Calculated properties

TiZr2MoN4 in P3m1, No. 156 / vdW-DF-cx (remark: doubtful: it includes the strain energy of another functional's geometry) / formation energy -1.51 eV per atom
Mg2Zn2CdS2Te3 in Cm, No. 8 / DFT (PBEsol) / formation energy -0.68 eV per atom
LaCN2Br in P21/m, No. 11 / r²SCAN+rVV10 / formation energy -1.44 eV per atom
InB3AsPSb2 in P1, No. 1 / DFT (PBEsol) / formation energy 0.26 eV per atom
SnHgSeTe in P-6m2, No. 187 / rVV10 / formation energy -0.07 eV per atom
ScTa3Ag4 in I4mm / SOGGA11 / formation energy 0.14 eV per atom
BaMnN3 in Cmcm / HSE06 hybrid DFT / formation energy -0.10 eV per atom
TiHfWC3 in Imm2, No. 44 / AM05 / formation energy -0.63 eV per atom
ordered Ta0.5Nb2.5Ir in I4/mmm, No. 139 / DFT (PBEsol) / formation energy -0.26 eV per atom
Ca6HfSe8 in Fm-3m / r2SCAN meta-GGA / formation energy -2.17 eV per atom
CuPdAu7 in P312, No. 149 / MS1 / formation energy -0.05 eV per atom
SrLiCu2 in R-3m / MACE-MPA-0 (machine-learned potential) / formation energy -0.05 eV per atom
Ag2ScGe in P4/mmm, No. 123 / r2SCAN meta-GGA / formation energy -0.28 eV per atom
Pd2Ni3In3 in P-62m, No. 189 / DFT (PBEsol) / formation energy -0.15 eV per atom
ScRbO2 in P63/mmc / MACE-MPA-0 (machine-learned potential) / formation energy -2.54 eV per atom
Cs2CaS2 in Ibam / optB88-vdW / formation energy -1.69 eV per atom
ordered FeSn0.5Ge0.5 in P4/mmm, No. 123 / HSE06 hybrid DFT / formation energy 0.86 eV per atom
Mg4Zn3Ga in P4/mmm, No. 123 / rVV10 (remark: doubtful: it includes the strain energy of another functional's geometry) / formation energy -0.09 eV per atom
HfNbV2C4 in Cmmm / r2SCAN meta-GGA / formation energy -0.63 eV per atom
V2GaC in R-3m, No. 166 / DFT (PBEsol) / formation energy -0.53 eV per atom
ordered Ga0.5Al0.5Te in P-6m2, No. 187 / rVV10 / formation energy -0.35 eV per atom
SnTaAsO6 in P312 / DFT (PBEsol) / formation energy -1.87 eV per atom
Zr2SnC MAX phase in P63/mmc / mBEEF (remark: doubtful: it includes the strain energy of another functional's geometry) / formation energy -0.90 eV per atom
TiNbF6 in Fm-3m, No. 225 / r2SCAN meta-GGA / formation energy -3.30 eV per atom